DFT results

InGa₄AlP₆ [#5] | DFT-r2SCAN | a: 5.530 angstrom | lattice constant b: 16.58 angstrom | unit cell dimension c: 5.537 angstrom
V5GaGe2 [C2/c], neutral V vacancy (6-fold site), 32-atom cell | DFT-r2SCAN | average outward breathing displacement of the defect's nearest neighbours: -0.098 angstrom | greatest distance moved by any host atom: 0.162 angstrom
RbLi₂F₃(1 0 0) surface [#71], t_film = 7.7 Å | DFT-PBEsol | specific surface energy: 0.4 J/m2
BH₃S [#26], Se_S center, substituted fraction x = 1/12 | DFT (LDA) | substitution energy: 0.8 eV
Au5AgZn4 [P4/mmm], (110) surface, 4.3 Å film | PET-MAD-S 1.6 (machine-learned potential) | specific surface energy: 0.9 J/m2
NbWS2Te2 [Cm], sheet, 1 layer | r2SCAN+D3(BJ)-ATM | formation energy per atom: -0.6 eV atom⁻¹
Sr2HFCl2 [P-4m2], S substituting for Cl, 1 in 16 | DFT-PBEsol | total spin moment per cell: 1 Bohr magnetons
Mo₃VS₃Se₅ [#156], Te_Se center (site 4 of 5), substituted fraction x = 1/15 | DFT (LDA) | density of electronic states g(E) within roughly 0.4 eV on either side of the Fermi level: 0.277 states/eV per atom | spin polarization near the Fermi level: -3.00 % | total spin moment per cell: 0.869 Bohr magnetons | largest atomic spin magnetic moment: 0.303 Bohr magnetons
NaMg₂AlSe₄ [#121] | DFT (LDA) (remark: doubtful: it includes the strain energy of another functional's geometry) | formation energy per atom: -1.1 eV atom⁻¹
Pt₇ZnSi₂(1 0 0) surface [#139], t_film = 3.9 Å | DFT-HSE06 | density of electronic states g(E) within roughly 0.2 eV on either side of the Fermi level: 0.256 states/eV per atom
CsAgBr₂(1 0 0) surface [#129], t_film = 10.4 Å | DFT-HSE06 | theoretical Eg (direct): 3.733 eV
scandium(III) telluride [#11] | SevenNet-l3i5 (machine-learned potential) (remark: without LO-TO splitting) | maximum zone-center phonon frequency (no LO-TO splitting): 247 cm-1
MgCdZnTe3 [Imm2], (010) surface, 8.9 Å film | DFT (LDA) (remark: doubtful: it includes the strain energy of another functional's geometry) | specific surface energy: 0.4 J/m2
Sn₂Si₆C₇Ge [#160], V_Sn⁰ center (site 1 of 2), 48-atom supercell, referenced to the pure elements | DFT-HSE06 (remark: doubtful: it includes the strain energy of another functional's geometry) | E_form: 5.0 eV
PtNi₆Ge [#187], Hᵢ⁰ center, simulation box of 24 atoms | DFT-PBEsol | greatest distance moved by any host atom: 0.036 angstrom
Co7CuAg2 [Amm2] | EAM (force field) | Hill shear modulus: 44.59 GPa | polycrystalline Young's modulus (Hill): 121.2 GPa | frequency of the highest optical mode at Γ in the computed cell: 288.2 cm-1 | alloy formation enthalpy from the Amm2 parent compounds Co₇Ag₃ and Co₇Cu₃: -4.091 meV per atom | isotropic Poisson ratio (VRH): 0.359 | longitudinal sound speed in the polycrystalline material: 4.701 km s⁻¹
Ba2Pt2Al [R-3m], (11-20) surface, 8.7 Å film | MS0 | density of electronic states g(E) within roughly 0.2 eV on either side of the Fermi level: 0.718 states/eV per atom
V₄Mo [#166] | PET-MAD-S 1.6 (machine-learned potential) | lowest zone-centre optic mode frequency (negative when imaginary): 183.3 cm-1
Y₃Zn₂Si₄ [#12], Yᵢ⁰ center, 27-atom supercell, referenced to the pure elements | DFT-HSE06 (remark: doubtful: it includes the strain energy of another functional's geometry) | E_form: 4.5 eV
Rh₃Al₄(0001) surface [#166], t_film = 13.4 Å | MACE-MPA-0 (machine-learned potential) | specific surface energy: 1.4 J/m2
Ca2Zn3 [P4/mbm], (100) surface, 7.0 Å film | DFT-PBEsol | specific surface energy: 0.7 J/m2
RbAuC2 [P4/mmm] | DFT-HSE06 | theoretical largest energy gap near the Fermi level: 3.010 eV | theoretical E_LUMO − E_HOMO: 3.010 eV
Mg2CdZnS4 [Cm], (010) surface, 4.0 Å film | DFT-r2SCAN | VBM depth below vacuum: 6.7 eV
Ag₃SeF₂(0 1 0) surface [#71], t_film = 5.2 Å | DFT (LDA) | density of electronic states g(E) within roughly 0.2 eV on either side of the Fermi level: 0.289 states/eV per atom